{"compound": "2H-Si0.5Ge0.5", "system": "(11-20) slab, 7.9 Å film, hydrogen-capped", "method": "DFT-r2SCAN", "remark": "doubtful: it includes the strain energy of another functional's geometry", "surface formation energy with respect to the bulk and H2 molecules [J m⁻²]": 0.246}
{"compound": "Y-Pt-Ga compound YPtGa", "space_group": "P-62m", "system": "(10-10) slab, 12.6 Å film", "method": "DFT-r2SCAN", "average DOS within approximately ±0.2 eV of the Fermi level [states/eV per atom]": 0.634}
{"compound": "ordered PtGe0.5Si0.5", "space_group": "Pmc21", "system": "substitutional gallium on the germanium site, 1 in 8", "method": "SevenNet-l3i5 (machine-learned potential)", "substitution energy E_sub [eV]": -0.41}
{"compound": "Rh-Pb compound RhPb2", "space_group": "I4/mcm", "system": "(101) slab, 4.5 Å film", "method": "DFT-PBE", "mean nearest-neighbour distance [angstrom]": 2.772, "slab thickness d between the centres of the outermost atoms [angstrom]": 3.112, "minimum interatomic distance [angstrom]": 2.756}
{"compound": "ordered GeSb2Se0.5Te3.5", "space_group": "Cm", "method": "DFT-r2SCAN", "remark": "doubtful: the gap is so narrow that the bands may be inverted", "conduction-band effective mass [m0]": 0.19}
{"compound": "Ti2Pd3", "space_group": "Cmcm", "system": "(001) surface, 4.6 Å film", "method": "rev-vdW-DF2", "remark": "doubtful: it includes the strain energy of another functional's geometry", "specific surface energy [J m⁻²]": 1.80}
{"compound": "Hf6Se10TeS", "system": "nanosheet", "method": "DFT-PBE", "E_vac − E_VBM [eV]": 5.47}
{"compound": "W", "system": "(111) slab, 4.6 Å film", "method": "spline MEAM (force field)", "specific surface energy [J m⁻²]": 3.72, "experimental value": "W (Im-3m): mean surface energy = 2.9 J/m²"}
{"compound": "Sn4SSe7", "space_group": "Pm", "method": "PET-OMAD-S+D3(BJ) (machine-learned potential)", "remark": "without LO-TO splitting", "ω_max(Γ) [cm^-1]": 276}
{"compound": "TaWS2Se2", "space_group": "P-6m2", "method": "vdW-DF-C09", "remark": "doubtful", "average DOS within approximately ±0.4 eV of the Fermi level [states/eV per atom]": 0.366}
{"compound": "ordered Sn0.625Si0.375", "space_group": "P-43m", "method": "DFT-r2SCAN", "volume per atom [Å3/atom]": 29.1}
{"compound": "palladium nickel silicide (PdNiSi2)", "space_group": "P21/m", "system": "(010) slab, 5.1 Å film", "method": "DFT-PBE", "specific surface energy [J m⁻²]": 1.42}
{"compound": "magnesium tin zinc oxide (Mg2SnZnO4)", "space_group": "Cmmm", "method": "WC", "volume per atom [Å3/atom]": 11.5}
{"compound": "Rh-Ni-Al compound Rh2Ni3Al10", "space_group": "P4/mmm", "system": "neutral aluminum monovacancy (next to 6 Al and 4 Ni), 30-atom cell", "method": "PW91", "average DOS within approximately ±0.4 eV of the Fermi level [states/eV per atom]": 0.412}
{"compound": "MgCd2SeTe2", "space_group": "P3m1", "system": "(11-20) slab, 4.5 Å film", "method": "DFT-r2SCAN", "theoretical bandgap [eV]": 2.75}
{"compound": "Pt4Se5Te3", "space_group": "P3m1", "system": "As substituting for Te (site 1 of 3), 1 in 9", "method": "optB88-vdW", "average DOS within approximately ±0.4 eV of the Fermi level [states/eV per atom]": 0.314}
{"compound": "Li", "system": "slab cut parallel to the (110) plane, about 10 Å thick, with Na for the outermost Li", "method": "DFT-PBE", "work function φ [eV]": 3.12}
{"compound": "copper aluminum oxide (CuAl2O4)", "space_group": "I41/amd", "method": "DFT-PBEsol", "cell parameter a [angstrom]": 5.717, "unit-cell edge length c [angstrom]": 8.088}
{"compound": "GeSi2", "space_group": "C2/m", "system": "(100) slab, 5.9 Å film, hydrogen-capped", "method": "HSE06@PBE", "theoretical smallest valence-to-conduction band gap at the same k-point [eV]": 2.167}
{"compound": "Li2GaPTe", "space_group": "P4/mmm", "system": "substitutional selenium on the phosphorus site, 1 in 5", "method": "DFT-PBEsol", "remark": "doubtful", "substitution energy E_sub [eV]": -0.82}
{"compound": "cubic SrCl2", "system": "(111) slab, 4.0 Å film", "method": "HSE06@PBE", "theoretical bandgap [eV]": 6.37, "experimental value": "bulk SrCl2 (Fm-3m): band gap = 7.5 eV"}
{"compound": "Th-Cd compound ThCd3", "space_group": "P63/mmc", "system": "(0001) slab, 9.8 Å film", "method": "DFT-PBEsol", "remark": "doubtful", "average DOS within approximately ±0.2 eV of the Fermi level [states/eV per atom]": 0.691}
{"compound": "B20 CrSi", "system": "(001) slab, 11.4 Å film", "method": "DFT-PBEsol", "remark": "doubtful", "mean nearest-neighbour distance [angstrom]": 2.298, "slab thickness d between the centres of the outermost atoms [angstrom]": 9.967, "minimum interatomic distance [angstrom]": 2.202}
{"compound": "Zr-Cu-Sn compound ZrCuSn2", "space_group": "P4/nmm", "method": "PET-OMat-S (machine-learned potential)", "remark": "without LO-TO splitting", "ω_max(Γ) [cm^-1]": 193}